Computed values

DFT-LDA gives CsLi2Sb [Pmmn, #59] (remark: doubtful: it includes the strain energy of another functional's geometry) a ΔH_f of -0.62 eV atom⁻¹.